Calculated properties

Q: What does RPBE give for the TiTaC₂(101̄4) surface in R3̄m, rhombohedral?
A: The adsorption energy of atomic nitrogen at the GGA-RPBE level is 0.47 eV.